transition-state theory on optB88-vdW//r²SCAN+rVV10 (no better than guessing on published processes) run on bare Ru(0001) versus methylated amorphous SiO2 (a model of SiOCH), with 2.8 Si-CH3 and 1.4 OH per nm², initial uptake of (2,4-dimethylpentadienyl)(ethylcyclopentadienyl)ruthenium after the inhibitor acetic acid (100 Pa; a full layer wherever it stays), precursor at 10 Pa (remark: r2SCAN+rVV10 missed its lab check on sticking probabilities; first steps on ideal surfaces, not a film's selectivity; one patch of a glass that a learned potential made; the slab may have a lower form; this approach missed its lab check on selectivity; uptake on Ru(0001) is rough; uptake on SiOCH may be too low) finished: base-10 logarithm of the uptake rate on Ru(0001) relative to SiOCH at 150 °C = -27.1, base-10 logarithm of the uptake rate on Ru(0001) relative to SiOCH at 250 °C = -23.0, base-10 logarithm of the uptake rate on Ru(0001) relative to SiOCH at 350 °C = -20.0